DFT results

AsLa$_3$S$_3$ (R3c, No. 161)
functional: r²SCAN
density ρ: 5.59 g/cm^3
decomposition energy (negative if stable): 3 meV per atom
cohesive energy E$_c$: 5.67 eV per atom

Al$_8$BeO$_{16}$Zn$_3$ (I$\bar{4}$2d, No. 122)
functional: r²SCAN
density ρ: 4.41 g/cm^3
decomposition energy (negative if stable): 23 meV per atom
cohesive energy E$_c$: 5.89 eV per atom

Ca4P2O (I4/mmm)
functional: r²SCAN
density ρ: 2.61 g/cm^3
decomposition energy (negative if stable): -34 meV per atom
cohesive energy E$_c$: 4.47 eV per atom

RaNiC2 (I-4m2), no spin
functional: r2SCAN+rVV10
density ρ: 5.86 g/cm^3
cohesive energy E$_c$: 5.51 eV per atom

Ni$_2$Pd$_7$Sc$_2$Zn$_7$ (Cmmm, No. 65)
functional: r²SCAN
density ρ: 9.17 g/cm^3
decomposition energy (negative if stable): 28 meV per atom
cohesive energy E$_c$: 3.72 eV per atom
total density of states (TDOS) at E$_F$: 0.31 per eV per atom

GaMn$_3$N (Cmcm, No. 63)
functional: r²SCAN
density ρ: 6.72 g/cm^3
cohesive energy E$_c$: 3.87 eV per atom
total density of states (TDOS) at E$_F$: 0.293 per eV per atom

GeRu$_3$Si$_2$ (Pmma, No. 51)
functional: r²SCAN
density ρ: 9.34 g/cm^3
decomposition energy (negative if stable): 35 meV per atom
cohesive energy E$_c$: 5.85 eV per atom
total density of states (TDOS) at E$_F$: 0.14 per eV per atom

CdO$_8$P$_2$Sr$_2$ (R$\bar{3}$m, No. 166)
functional: r²SCAN
density ρ: 4.97 g/cm^3
cohesive energy E$_c$: 5.38 eV per atom

HfGe8Si7 (F-43m)
functional: r²SCAN
density ρ: 4.44 g/cm^3
cohesive energy E$_c$: 4.24 eV per atom

Co$_4$FeMnSi$_2$ (P4/mmm, No. 123)
functional: r²SCAN
density ρ: 7.67 g/cm^3
decomposition energy (negative if stable): -12 meV per atom
cohesive energy E$_c$: 4.97 eV per atom
total density of states (TDOS) at E$_F$: 0.18 per eV per atom

zinc-blende CdTe (F$\bar{4}$3m, No. 216)
functional: r²SCAN
density ρ: 5.65 g/cm^3
decomposition energy (negative if stable): -333 meV per atom
cohesive energy E$_c$: 2.24 eV per atom
lab value: density 5.86 g/cm³ (300 K), cohesive energy 2.06 eV per atom (heats of formation)

TmAuS2 (Pnma)
functional: r²SCAN
density ρ: 7.76 g/cm^3
decomposition energy (negative if stable): 32 meV per atom

CaO$_3$V (R$\bar{3}$c, No. 167)
functional: PBEsol
density ρ: 4.41 g/cm^3
decomposition energy (negative if stable): 6 meV per atom
total density of states (TDOS) at E$_F$: 0.34 per eV per atom
lab value: CaO3V (perovskite type, Pnma): density 4.291 g/cm³ (X-ray cell volume)

BaFe$_2$N$_4$Sr$_2$ (Immm, No. 71)
functional: r²SCAN
density ρ: 4.73 g/cm^3
decomposition energy (negative if stable): 31 meV per atom
cohesive energy E$_c$: 4.45 eV per atom

Ag$_2$CaEu$_2$ (Cmmm, No. 65)
functional: r²SCAN
density ρ: 5.81 g/cm^3
decomposition energy (negative if stable): 25 meV per atom
cohesive energy E$_c$: 2.67 eV per atom
total density of states (TDOS) at E$_F$: 0.65 per eV per atom

LaYGaN3 (C2/c)
functional: r2SCAN+rVV10
density ρ: 6.50 g/cm^3
cohesive energy E$_c$: 5.71 eV per atom

KSc2Hf3B8O2 (P-6m2)
functional: r²SCAN
density ρ: 7.51 g/cm^3
decomposition energy (negative if stable): 64 meV per atom
cohesive energy E$_c$: 6.67 eV per atom
total density of states (TDOS) at E$_F$: 0.23 per eV per atom

B$_2$Mn$_6$Si (Immm, No. 71)
functional: r²SCAN
density ρ: 6.66 g/cm^3
decomposition energy (negative if stable): 84 meV per atom
cohesive energy E$_c$: 4.29 eV per atom
total density of states (TDOS) at E$_F$: 0.43 per eV per atom

Pb$_6$PdY$_2$ (Fm$\bar{3}$m, No. 225)
functional: r²SCAN
density ρ: 9.76 g/cm^3
decomposition energy (negative if stable): 239 meV per atom
cohesive energy E$_c$: 3.45 eV per atom
total density of states (TDOS) at E$_F$: 0.65 per eV per atom

CSbV$_2$ (R$\bar{3}$m, No. 166)
functional: r²SCAN
density ρ: 7.09 g/cm^3
decomposition energy (negative if stable): 93 meV per atom
cohesive energy E$_c$: 5.24 eV per atom
total density of states (TDOS) at E$_F$: 0.37 per eV per atom

N$_9$Na$_2$W$_6$ (P$\bar{6}$2m, No. 189)
functional: r²SCAN
density ρ: 10.95 g/cm^3
cohesive energy E$_c$: 6.03 eV per atom
total density of states (TDOS) at E$_F$: 0.134 per eV per atom

La$_7$Sc (Cmmm, No. 65)
functional: r²SCAN
density ρ: 5.86 g/cm^3
cohesive energy E$_c$: 3.91 eV per atom
total density of states (TDOS) at E$_F$: 1.30 per eV per atom

AsBFe$_2$Mn$_2$Sb (P4/m, No. 83)
functional: r²SCAN
density ρ: 7.56 g/cm^3
decomposition energy (negative if stable): 137 meV per atom
cohesive energy E$_c$: 4.08 eV per atom
total density of states (TDOS) at E$_F$: 0.44 per eV per atom

NiPtV (Imm2, No. 44), spin polarization neglected
functional: r²SCAN
density ρ: 13.15 g/cm^3
cohesive energy E$_c$: 5.45 eV per atom
total density of states (TDOS) at E$_F$: 0.772 per eV per atom

O$_6$Rh$_3$Sr (C2/m, No. 12)
functional: r²SCAN
density ρ: 5.92 g/cm^3
decomposition energy (negative if stable): 9 meV per atom
cohesive energy E$_c$: 4.93 eV per atom
total density of states (TDOS) at E$_F$: 0.34 per eV per atom

N$_2$ScTa (P6$_3$/mmc, No. 194)
functional: r²SCAN
density ρ: 9.83 g/cm^3
decomposition energy (negative if stable): -77 meV per atom
cohesive energy E$_c$: 7.26 eV per atom

SZn (P6$_3$/mmc, No. 194)
functional: r²SCAN
density ρ: 4.08 g/cm^3
decomposition energy (negative if stable): 177 meV per atom
cohesive energy E$_c$: 3.02 eV per atom
lab value: SZn (phase not stated): density 4.1 g/cm³ (Ag-activated, small amount); SZn (β, F-43m): cohesive energy 3.17 eV per atom (298 K)

Ag$_3$CaO$_{12}$Ti$_4$ (Im$\bar{3}$, No. 204)
functional: r²SCAN
density ρ: 5.70 g/cm^3
cohesive energy E$_c$: 5.56 eV per atom

NiRh$_2$Ti (P4/mmm, No. 123)
functional: r²SCAN
density ρ: 9.87 g/cm^3
decomposition energy (negative if stable): 3 meV per atom
cohesive energy E$_c$: 5.67 eV per atom
total density of states (TDOS) at E$_F$: 0.79 per eV per atom

AlB$_{31}$N$_{32}$ (P$\bar{4}$3m, No. 215)
functional: HSE06
density ρ: 3.54 g/cm^3
decomposition energy (negative if stable): 85 meV per atom

tetragonal Sm2ScAu3Sb4 (I-42d)
functional: r²SCAN
density ρ: 9.77 g/cm^3
decomposition energy (negative if stable): 31 meV per atom

pyrite-type CdSe2 (Pa-3)
functional: r2SCAN+rVV10
density ρ: 6.13 g/cm^3
decomposition energy (negative if stable): 21 meV per atom
cohesive energy E$_c$: 2.70 eV per atom